Computed values

Q: What does optB88-vdW//rev-vdW-DF2 give for the surface reaction Zn(acac)(ads) → Zn(ads) + acac(ads) on Ir(111) (acac: acetylacetonate) (remark: this method puts whole depositions too far uphill)?
A: The ΔE of reaction with adsorbates at infinite separation is 0.25 eV.

Q: What does r2SCAN give for wurtzite GaN with Sb on 4.17% of the cation sites (stress-free, one quasi-random Ga46Sb2N48 cell) (remark: not checked against measurements; functionals disagree widely)?
A: The square of the thickness-mode electromechanical coupling factor kt is 0.1 %.

Task: estimate the PBE0-D3(BJ)//ωB97X-D3(BJ) result for the gas-phase dissociative electron attachment e⁻ + TeH(NEtMe) → Te(NEtMe)⁻ + H (remark: not checked against measurements).
Answer: 0 K thermochemical limit for the reaction 0.85 eV

Task: estimate the DD-PBE0 on HSE06 geometries result for Cu on Si's site in α-quartz SiO2 in P3221 (charge 0, spin 3/2, about C2 symmetry, nucleus: O with 1 Si at 1.63 Å and 1 Cu at 1.78 Å, 1.78 Å from the atom with the most spin, mean of 2 alike).
Answer: isotropic hyperfine parameter a for ¹⁷O -22.7 MHz, ¹⁷O anisotropic HFCC A_aniso (A∥ = A_iso + 2A_aniso) -17.3 MHz, e²qQ/h for ¹⁷O -7.30 MHz and atomic spin population (Voronoi partitioning) 0.406 electrons

Task: estimate the PBE0-D3(BJ)//ωB97X-D3(BJ) result for the gas-phase dissociative ionization e⁻ + MoCl5(NMe3) → MoCl4(NMe3)⁺ + Cl + 2 e⁻ (remark: not checked against measurements).
Answer: 0 K thermochemical limit for the reaction 9.69 eV

Task: estimate the LAK on r2SCAN geometries result for a Ga atom (neighbours O at 1.82, 1.82, 1.86 and 1.93 Å; nearest metal Ga at 2.82 Å; 3.41 Å from the defect) at an O vacancy (charge +1; the missing O was bonded to 2 Ga and 2 Zn; nearest metals Ga at 2.0 Å, Ga at 2.1 Å, Zn at 2.5 Å, Zn at 2.7 Å and Ga at 3.1 Å) in a-Ga-Zn-O (cation ratio Ga:Zn = 5:1) (remark: a learned potential made the glass; this form is never the stable one in HSE06).
Answer: s-projected atomic spin population (PAW sphere) 0.004 electrons, p-orbital spin population in the atom's PAW sphere 0.003 electrons and local d spin magnetization in the PAW sphere 0.000 electrons

Q: What does rev-vdW-DF2 give for OSiO adsorbed on the Ru(10-15) surface?
A: The nearest surface Ru distance from adsorbate O is 2.14 Å, the nearest surface Ru distance from adsorbate Si is 2.43 Å and the longest O-Si bond length in the adsorbate is 1.66 Å.

Task: estimate the r2SCAN result for an O atom (bonded to 1 In and 2 Ga at 1.83 to 2.26 Å) in amorphous 1:3:2 indium-gallium-zinc oxide (defect-free, quenched sample 7) (remark: such values missed their lab check; a learned potential made the glass).
Answer: nuclear quadrupole coupling constant C_Q of ¹⁷O 5.59 MHz and quadrupolar asymmetry 0.80

Task: estimate the harmonic transition-state theory on optB88-vdW//rev-vdW-DF2 result for the reaction SiH3CH3* → SiH2CH3* + H* on W(110) (remark: the same calculation in rev-vdW-DF2 missed its lab check on barriers; it probably has a faster way to split).
Answer: log10 of the forward rate constant in s⁻¹ at 200 °C 12.8, log10 of the forward rate constant in s⁻¹ at 300 °C 12.8, log10 of the forward rate constant in s⁻¹ at 400 °C 12.8, log₁₀(k_−1/s⁻¹), reverse step, per site with θ = 1 for each reacting adsorbate, T = 300 °C 9.8 and log10 of the probability of reaction per surface impingement from the gas at 300 °C 0.0

Task: estimate the r2SCAN result for an In atom (bonded to 5 O; to 4 O without the defect; 2.84 Å from the defect) at interstitial H (charge +1; as a hydroxyl; nearest metals Ga at 2.5 Å, Ga at 2.7 Å, In at 2.8 Å, Ga at 3.3 Å and Ga at 3.9 Å) in underdense amorphous InGaZnO4 of density 4.75 g/cm³ (remark: not checked against measurements; a learned potential made the glass; includes a lasting rearrangement of the glass; without the cell's charged background, about 0.2 eV higher per unit of positive charge; with the core hole its sign may differ).
Answer: initial-state indium 1s core-electron binding energy minus its mean value in the film without defects 0.16 eV and defect-induced initial-state shift in the In 1s binding energy of the same atom -0.20 eV

Task: estimate the PBEsol on r2SCAN+rVV10 geometries result for the 8-formula-unit CaTiO3 perovskite supercell with 2 Y substituted for Ca and 2 Al for Ti (one quasi-random cell, stress-free, space group P1, pseudocubic axes a ≤ b ≤ c) (remark: not checked against measurements).
Answer: mean Born dynamical charge of yttrium in the a direction 3.71 e, mean yttrium dynamical effective charge along the b axis 3.84 e, avg. Y Born effective charge (BEC, cc component) 3.96 e, mean Born dynamical charge of calcium in the a direction 2.49 e, mean calcium dynamical effective charge along the b axis 2.52 e and avg. Ca Born effective charge (BEC, cc component) 2.47 e

Q: What does r2SCAN+rVV10 give for AlEt3 adsorbed on TiN(111), with a full layer of O in the places of the next N (coverage 1.08 per nm², intact) (remark: an idealized termination; a bond of the surface opens)?
A: The net QTAIM charge of the adsorbate is 0.38 e and the ΔΦ_ads is -1.24 eV.

Q: What does transition-state theory on r2SCAN+rVV10 give for the etch step (*Si)2(*SiH)SiF + HF(g) + NH3(g) → (*Si)(*SiH)SiF2 + *SiH + NH3(g) (HF breaking the Si-Si back bond, with NH3 as the proton's relay) on dimer-reconstructed Si(100)-(2×1) surface with each dimer atom capped by one H (1.18 nm² cell) (remark: this method missed its lab check on barriers)?
A: The log10 of the first-order rate constant in s⁻¹ for reaction of the adsorbed reactant at 25 °C is -0.3, the log10 of the first-order rate constant in s⁻¹ for reaction of the adsorbed reactant at 250 °C is 5.2 and the log10 of the first-order rate constant in s⁻¹ for reaction of the adsorbed reactant at 600 °C is 8.1.

Q: What does PBEsol (partly with r2SCAN force constants) + T-matrix and Boltzmann transport give for P(As) in GaAs (neutral) (remark: the same calculation in r2SCAN missed its lab check)?
A: The threshold defect concentration (10% decrease in lattice thermal conductivity κ_lat, 300 K) is 9.6e+19 cm^-3.

Task: estimate the ωB97M-V//ωB97X-D3(BJ) result for the gas-phase dissociative electron attachment e⁻ + HNEtMe → CH2NHMe + CH3⁻ (parent molecule: ethylmethylamine) (remark: not checked against measurements).
Answer: 0 K thermochemical limit for the reaction 3.39 eV

Q: What does rev-vdW-DF2 give for the surface reaction CHCHC(ads) + O(ads) → CCHC(ads) + OH(ads) on Rh(211) (remark: a much lower path may exist)?
A: The dTS(C-H), breaking bond is 1.30 Å, the hydrogen-oxygen distance in the activated complex (bond being formed) is 1.36 Å, the ν_imag of the transition state (magnitude, slab frozen) is 1325 cm^-1, the net charge on the adsorbate at the saddle point (Bader partitioning) is -1.18 e and the ZPE difference between transition state and initial state is -0.18 eV.